DFT results

Within PBE, ordered Al0.25Ga0.75Sb in P-43m is found to have a D_calc of 4.996 g cm⁻³, a mean distance to the closest neighbouring atom of 2.692 angstrom, a lattice parameter a of 6.218 angstrom, an average nearest-neighbor distance around Al (CN = 4) of 2.694 angstrom and an average nearest-neighbor distance around Ga (CN = 4) of 2.692 angstrom.
Au2As2P in C2/m was studied in r²SCAN, where its D_calc equals 8.809 g cm⁻³, its mean distance to the closest neighbouring atom equals 2.360 angstrom, its lattice parameter a equals 6.110 angstrom, its lattice parameter b equals 15.21 angstrom, its c-axis lattice parameter equals 4.916 angstrom and its β (conventional cell) equals 108.5 deg.
Within PBE, TaVTeSe7 in P1 is found to have a D_calc of 6.494 g cm⁻³, a mean distance to the closest neighbouring atom of 2.628 angstrom, a lattice parameter a of 5.930 angstrom, a lattice parameter b of 6.080 angstrom, a c-axis lattice parameter of 6.471 angstrom and an average nearest-neighbor distance around Te (CN = 5) of 2.894 angstrom.
La4SO3Te2 in C222 was studied in PBEsol, where its D_calc equals 6.293 g cm⁻³, its mean distance to the closest neighbouring atom equals 2.617 angstrom, its lattice parameter a equals 5.961 angstrom, its lattice parameter b equals 13.21 angstrom, its c-axis lattice parameter equals 5.970 angstrom and its average nearest-neighbor distance around O (CN = 4) equals 2.420 angstrom.
TaTiMo10 in I4/mmm was studied in PBE, where its D_calc equals 10.29 g cm⁻³, its mean distance to the closest neighbouring atom equals 2.734 angstrom, its lattice parameter a equals 4.485 angstrom, its c-axis lattice parameter equals 19.08 angstrom, its average nearest-neighbor distance around Ti (CN = 8) equals 2.775 angstrom and its average nearest-neighbor distance around Ta (CN = 8) equals 2.775 angstrom.
ordered YInSc2Al1.5Ga0.5N6 in C2 was studied in PBE, where its D_calc equals 5.425 g cm⁻³, its mean distance to the closest neighbouring atom equals 2.137 angstrom, its lattice parameter a equals 10.51 angstrom, its lattice parameter b equals 9.534 angstrom, its c-axis lattice parameter equals 5.597 angstrom and its β (conventional cell) equals 98.31 deg.
Pb2TeSe in Cm was studied in r²SCAN, where its D_calc equals 7.720 g cm⁻³, its mean distance to the closest neighbouring atom equals 3.012 angstrom, its lattice parameter a equals 17.59 angstrom, its lattice parameter b equals 4.409 angstrom, its c-axis lattice parameter equals 11.06 angstrom and its β (conventional cell) equals 111.0 deg.
KNaPbPN in Pmm2 was studied in PBE, where its D_calc equals 3.838 g cm⁻³, its mean distance to the closest neighbouring atom equals 2.602 angstrom, its average nearest-neighbor distance around N (CN = 4) equals 2.394 angstrom and its average nearest-neighbor distance around P (CN = 4) equals 2.770 angstrom.